Simulation summary

monoclinic ZrO2 in P21/c, Ti on Zr's site next to interstitial O, charge -1, spin 1/2, about C1 symmetry, nucleus: Zr with 8 O at 2.07 to 2.35 Å, 2.13 Å from the atom with the most spin | DD-PBE0 on HSE06 geometries (remark: this charge is never the stable one) | CQ(⁹¹Zr) 25.5 MHz | spin-up minus spin-down electron count in the atom's Voronoi cell -0.017 electrons